DFT results

Crystal  Space group  experiment  Method  Remark  ν_LO(Γ) [cm-1]
YbTe  Fm-3m  zone-centre LO phonon = 145 cm⁻¹ (IR)  optB86b-vdW  the same as its TO mode, since it is a metal in this method  121
geikielite (MgTiO3)  -  -  revPBE  the highest of several in any direction  768
Na2Ti3O7  P21/m  -  PBE0  the highest of several in any direction  982
orthorhombic YFeO3  -  -  PBE0  the highest of several in any direction  670
stibnite Sb2S3  Pnma, #62  -  DFT-LDA  the highest of several in any direction  323
zincite (ZnO)  -  zone-centre LO phonon = 591 cm⁻¹ (wurtzite, E1, bulk, Raman spectroscopy)  GGA-PBEsol  the highest of several in any direction  537
rock-salt LaS  Fm-3m  -  vdW-DF2  the same as its TO mode, since it is a metal in this method  232
3R-CuGaO2  -  -  r2SCAN+rVV10  the highest of several in any direction  764
monoclinic GaTe  -  -  PBE+D3  the highest of several in any direction  269
LiV3O8  P21/m, #11  -  DFT-LDA  the highest of several in any direction  1055
zircon LuVO4  -  -  RPBE  the highest of several in any direction  911
perovskite KCoF3  Pm-3m  -  r2SCAN+U, with HSE06's ε∞  the highest of several  528